Calculated properties

Task: estimate the hybrid DFT (HSE06) result for Ba substituting for Sr (4-fold site) in Sr3Mg2 (P4/mbm) (1 in 18).
Answer: electronic DOS in a window of about ±0.4 eV centered on the Fermi energy 0.831 states/eV per atom

Q: What does hybrid DFT (HSE06) give for Se substituting for I (3-fold site) in Rb2NbBr2I4 (C2/m) (1 in 16)?
A: The electronic DOS in a window of about ±0.4 eV centered on the Fermi energy is 0.281 states/eV per atom.

Task: estimate the PBEsol+D3 result for trigonal TlMgO6I (P312, No. 149).
Answer: calculated largest spacing between adjacent energy levels near the Fermi level 0.414 eV and calculated HOMO-LUMO energy gap ΔEHL 0.414 eV

Task: estimate the SG4 result for neutral Hg_Te (next to 1 Cd, 1 Hg and 2 Zn) in monoclinic ZnHgCd2Te4 (Pm, No. 6) (supercell of 32 atoms).
Answer: calculated largest spacing between adjacent energy levels near the Fermi level 0.473 eV and calculated HOMO-LUMO energy gap ΔEHL 0.473 eV

Task: estimate the HSEsol result for a (100)-oriented surface of orthorhombic NbTa3P4 (Imm2, No. 44) (4.9-Å-thick slab) (remark: doubtful: it includes the strain energy of another functional's geometry).
Answer: surface energy 2.78 J m-2

Task: estimate the SevenNet-0 (machine-learned potential) result for neutral Vac_Pt in tetragonal Pt2Ru3 (I4/mmm, No. 139) (25-site supercell, μ_Pt at the Pt-rich limit).
Answer: defect formation enthalpy ΔHf 1.18 eV

Task: estimate the hybrid DFT (HSE06) result for Ag_Bi in hexagonal Bi2RhZr6 (P-62m, No. 189) (1-in-6 replacement).
Answer: electronic DOS in a window of about ±0.4 eV centered on the Fermi energy 0.652 states/eV per atom

Task: estimate the r²SCAN+D3(BJ) result for Se_C in rhombohedral AlTi3C (R-3m, No. 166) (1-in-7 replacement).
Answer: substitutional energy 3.27 eV

Task: estimate the hybrid DFT (HSE06) result for the (110) surface of RhAl8 (I4/mmm) (11.9 Å film).
Answer: vacuum work function 4.66 eV

Task: estimate the N12-SX result for vanadium incorporated on the Sn sublattice in a sheet of Sn2TiS6 (12.5% V-doped).
Answer: CBM depth below vacuum 5.91 eV

Task: estimate the DFT-PBEsol result for trigonal Co2BaF6 (P-31m, No. 162) (remark: without LO-TO splitting).
Answer: maximum zone-center phonon frequency (no LO-TO splitting) 445 cm-1

Task: estimate the r²SCAN+SOC result for a (10-10)-oriented surface of hexagonal GaScMg (P63/mmc, No. 194) (4.1-Å-thick slab).
Answer: vacuum work function 3.42 eV